yttrium iron gallium germanide (Y3FeGa3Ge2) (space group No. 189) by r²SCAN -> (ρλ)_max (worst transport axis) 384 ×10⁻¹⁶ Ω m²
lithium silver plutonium fluoride (LiAgPuF6) (space group No. 163) by r²SCAN -> μ_0M_s 0.35 T